Within PET-OMat-S (machine-learned potential), YPt5Al2 [I4/mmm] is found to have a bulk elastic modulus of 170 GPa.
Within MACE-MPA-0 (machine-learned potential), K2AcLaSe4 [P2/m] is found to have a bulk elastic modulus of 30 GPa.
Rh2NiIn4 [I4/mmm] was studied in SevenNet-0 (machine-learned potential), where its bulk elastic modulus equals 113 GPa.
Within PBEsol, Hf2VIrO8 [Cmm2] is found to have a bulk elastic modulus of 238 GPa.
YAgAl [P-6m2] was studied in PET-OMAD-S (machine-learned potential), where its bulk elastic modulus equals 74 GPa.
Within PBEsol, ordered IrAsTe0.75Se0.25 [R3] is found to have a bulk elastic modulus of 161 GPa.
Within optPBE-vdW, GaBP2 [P-4m2] is found to have a bulk elastic modulus of 105 GPa.
Within PBEsol, VRuCoSi3 [R3m] is found to have a bulk elastic modulus of 190 GPa.
ScLu3Zr2 [P-62m] was studied in PBEsol, where its bulk elastic modulus equals 66 GPa.
TaB4 [P63/mmc] was studied in SevenNet-l3i5 (machine-learned potential), where its bulk elastic modulus equals 279 GPa.
Within PET-OMAD-S (machine-learned potential), GaAl7N4P4 [R3m] is found to have a bulk elastic modulus of 116 GPa.
LuAg2GaS4 [I-4] was studied in MACE-MPA-0 (machine-learned potential), where its bulk elastic modulus equals 49 GPa.